Ti4CrC2N3 [R3m]
functional: HSE06
maximum local spin moment: 2.641 μB